Computed values

With PET-OMat-S+D3(BJ) (machine-learned potential), we obtain for the Fe_Ga defect (site 1 of 2) in InGaSe₂ [P3m1, #156] (1 out of 8) a substitution energy of 1.65 eV.

With RPBE, we obtain for N substituting for O in Ba2ZrSnO6 [Fm-3m] (1 in 24) (remark: doubtful: it includes the strain energy of another functional's geometry) a substitution energy of 4.93 eV.

With DFT (r2SCAN), we obtain for the Zn_Ga defect in GaAs [P-3m1, #164] (1 out of 18) (remark: doubtful: it includes the strain energy of another functional's geometry) a substitution energy of 0.23 eV.

Calculations on the O_Cl defect in ZrPCl [P3m1, #156] ((0001)-oriented, in-plane biaxial strain of +2.4%, 1 of 9 sites doped) with DFT (LDA) (remark: doubtful: it includes the strain energy of another functional's geometry) yield a substitution energy of -0.64 eV.

Calculations on the C_N defect in Ga₂NP [P-4m2, #115] (1 out of 8) with MS2 (remark: doubtful: it includes the strain energy of another functional's geometry) yield a substitution energy of 2.15 eV.

With SevenNet-l3i5 (machine-learned potential), we obtain for the Se_Te defect (site 1 of 4) in Cd₃HgTe₄ [R3m, #160] (1 out of 16) a substitution energy of -0.20 eV.

With DFT-PBEsol, we obtain for the As_Te defect in cubic ZnTe (1 out of 16) (remark: doubtful) a substitution energy of 1.07 eV.

Calculations on Ni substituting for Li (3-fold site) in LiCaSn [P-6m2] (1 in 12) with PET-OMat-S (machine-learned potential) yield a substitution energy of 0.82 eV.

Calculations on the Pt_Pd defect in C15 Laves phase BaPd₂ [Fd-3m, #227] (1 out of 16) with AM05 (remark: doubtful: it includes the strain energy of another functional's geometry) yield a substitution energy of -0.22 eV.

Calculations on the Nb_Hf defect in HfZrGeTiO₈ [I-4, #82] (1 out of 4) with DFT-PBEsol (remark: doubtful) yield a substitution energy of 3.52 eV.

Calculations on Sb substituting for Se in rock-salt MgSe [Fm-3m] (1 in 16) with PET-MAD-S 1.6 (machine-learned potential) yield a substitution energy of 3.59 eV.

With DFT (LDA), we obtain for the Mg_Al defect in Al₄Sb₂AsP [P-42m, #111] (1 out of 16) (remark: doubtful: it includes the strain energy of another functional's geometry) a substitution energy of 0.37 eV.